First-principles data

CoSi in P63/mmc, #194; DFT-LDA (remark: doubtful: it includes the strain energy of another functional's geometry); energy relative to the P213 structure 774.1 meV/atom